## F-exchanged hydroxylated monoclinic HfO2(-111) slab with 2.3 terminal and 2.3 bridging OH nm⁻² and 3.1 F nm⁻² in place of OH, recoil ejection of Hf from the surface, kick along the outward normal to the Hf atom, which has 6 Hf-O and 1 Hf-F bonds to the surface and lies 2.01 Å below the highest atom, 1.31 nm² cell at 0 K, one trajectory after a recoil of 24.01 eV, the departing fragment being the kicked atoms with any ligands that hung on them, less any that have broken away
r2SCAN molecular dynamics results
upward displacement of the departing fragment at t = 10.3 fs: 0.52 Å
upward displacement of the departing fragment at t = 20.8 fs: 1.01 Å
upward displacement of the departing fragment at t = 32.8 fs: 1.51 Å
upward displacement of the departing fragment at t = 46.3 fs: 2.00 Å
upward displacement of the departing fragment at t = 64.3 fs: 2.53 Å
upward displacement of the departing fragment at t = 86.8 fs: 3.02 Å